DFT results

Ga2B2N3Sb [R3m] | BLYP | mean density of states in a window of roughly ±0.2 eV centred on EF: 0.116 states/eV per atom
alpha-tellurium dioxide [P41212], +3% biaxial (001) strain at constant perpendicular cell length | SCAN+rVV10 | harmonic average of the effective mass of holes over crystal directions: 3.378 mₑ | median of the optical transition energies: 6.161 eV | energy relative to the unstrained structure: 7.426 meV per atom | mean in-plane stress σ∥ (positive = tensile): 2.891 GPa